Computed values

HSE06@PBE predicts that the (100) facet of MgTaNbO6 (P-42_1m) (9.5 Å thick film) has a calculated band gap of 4.87 eV.
HSE06@PBE predicts that HfPtS4 (P2/m) (remark: doubtful: the cell's symmetry or starting geometry may have kept it from a lower structure) has a calculated smallest direct gap of 1.807 eV.
PBEsol gives the neutral V_{O} defect in manganese(II) oxide (MnO) (R-3m) (cell size N_atoms = 28) a mean outward shift of the defect site's first shell of neighbours of -0.112 Å and a largest shift of a host atom of 0.114 Å.
PBEsol gives a (100) thin film of TiNbO4 (t_film ≈ 10 Å, surface ∥ parent {110}_tet) a work function of 5.06 eV.